oxygen-vacancy–nitrogen complex near the interface of m-HfO₂(001) grown on a-SiO₂, 0.6 Å from interface 1 on the amorphous SiO₂ side by hybrid DFT (HSE06) (remark: one site in one model; the defect moves or rebonds away from this site; includes a wider rearrangement of the stack; not checked against measurements) → energy released on binding a free N atom, with the defect in charge state +1 both before and after 4.62 eV